Simulation summary

| Crystal | Case | Method | Remark | Equilibrium trap charge state with EF at Ev of a-InGaZnO4 [e] | q at EF = E_CBM of amorphous InGaZnO4 [e] |
|---|---|---|---|---|---|
| W_Ga near the a-SiO2/a-InGaZnO4 interface | 6.1 Å from interface 1 on the amorphous InGaZnO4 side | HISS | one site in one model; shallow levels aren't counted; includes a wider rearrangement of the stack | 3 | 2 |
| near-interfacial V_O defect with one N atom added, a-Al2O3 on a-InGaZnO4 | 1.6 Å from interface 2 on the amorphous InGaZnO4 side | TASK | one site in one model; shallow levels aren't counted; includes a wider rearrangement of the stack | 4 | -1 |